First-principles data

Q: What does r2SCAN molecular dynamics give for a recoiling Ga atom in GaSb (F-43m) (bonded to 4 Sb, 144-atom cell at 0 K, kicked along [0.34 0.92 -1], 49° from pointing at a bonded neighbour, on a line that passes 1.1 Å from the Ga atom 4.2 Å ahead) (remark: not checked against measurements; from the kinematics of one head-on collision with a free atom)?
A: The minimum H ion energy to give the threshold recoil (for any lasting damage) is 118 eV, the minimum He ion energy to give the threshold recoil (for any lasting damage) is 32.2 eV, the minimum B ion energy to give the threshold recoil (for any lasting damage) is 14.2 eV, the minimum F ion energy to give the threshold recoil (for any lasting damage) is 9.82 eV, the minimum Ar ion energy to give the threshold recoil (for any lasting damage) is 7.14 eV and the minimum As ion energy to give the threshold recoil (for any lasting damage) is 6.62 eV.

Task: estimate the r2SCAN molecular dynamics result for the Mo PKA in MoS₂ (2H, atom with 6 S neighbours, 150-atom supercell, 0 K, lattice constants from r2SCAN+rVV10, PKA direction ≈3° from [10-10], 65° from the direction to a bonded neighbour, path passing 1.4 Å from the Mo atom 2.8 Å along it) (remark: not checked against measurements; from the kinematics of one head-on collision with a free atom).
Answer: minimum H ion energy to give the threshold recoil (for any lasting damage) 1190 eV, minimum He ion energy to give the threshold recoil (for any lasting damage) 319 eV, minimum B ion energy to give the threshold recoil (for any lasting damage) 135 eV, minimum F ion energy to give the threshold recoil (for any lasting damage) 89.0 eV, minimum Ar ion energy to give the threshold recoil (for any lasting damage) 59.1 eV and minimum As ion energy to give the threshold recoil (for any lasting damage) 49.9 eV

Task: estimate the r2SCAN molecular dynamics result for the B PKA in BN (F-43m) (4-fold coordinated by N, 184 atoms in the cell, 0 K, knock-on direction ≈3° from [111] and 3° from an outward bond vector, N atom 1.6 Å ahead and 0.1 Å off that line) (remark: not checked against measurements; from the kinematics of one head-on collision with a free atom).
Answer: minimum H ion energy to give the threshold recoil (for any lasting damage) 120 eV, minimum He ion energy to give the threshold recoil (for any lasting damage) 47.4 eV, minimum B ion energy to give the threshold recoil (for any lasting damage) 37.4 eV, minimum F ion energy to give the threshold recoil (for any lasting damage) 40.5 eV, minimum Ar ion energy to give the threshold recoil (for any lasting damage) 55.8 eV and minimum As ion energy to give the threshold recoil (for any lasting damage) 84.9 eV

Task: estimate the r2SCAN molecular dynamics result for the W PKA in WSe₂ (2H, atom with 6 Se neighbours, 150-atom supercell, 0 K, lattice constants from r2SCAN+rVV10, PKA direction ≈3° from [-1010], 38° from the direction to a bonded neighbour, path passing 1.6 Å from the W atom 2.9 Å along it) (remark: not checked against measurements; from the kinematics of one head-on collision with a free atom).
Answer: minimum H ion energy to give the threshold recoil (for any lasting damage) 1890 eV, minimum He ion energy to give the threshold recoil (for any lasting damage) 492 eV, minimum B ion energy to give the threshold recoil (for any lasting damage) 195 eV, minimum F ion energy to give the threshold recoil (for any lasting damage) 121 eV, minimum Ar ion energy to give the threshold recoil (for any lasting damage) 69.9 eV and minimum As ion energy to give the threshold recoil (for any lasting damage) 49.8 eV

Task: estimate the r2SCAN molecular dynamics result for a recoiling Si atom in Si2N2O (sinoite structure, axes c < b < a, bonded to 3 N and 1 O, 200-atom cell at 0 K, kicked about 3° off the line of one of its bonds, away from that neighbour, 68° from pointing at a bonded neighbour, 81° from the c axis, on a line that passes 1.6 Å from the N atom 0.7 Å ahead) (remark: this method missed its lab check in oxides; from the kinematics of one head-on collision with a free atom).
Answer: minimum H ion energy to give the threshold recoil (for any lasting damage) 306 eV, minimum He ion energy to give the threshold recoil (for any lasting damage) 93.9 eV, minimum B ion energy to give the threshold recoil (for any lasting damage) 51.1 eV, minimum F ion energy to give the threshold recoil (for any lasting damage) 42.6 eV, minimum Ar ion energy to give the threshold recoil (for any lasting damage) 42.3 eV and minimum As ion energy to give the threshold recoil (for any lasting damage) 51.7 eV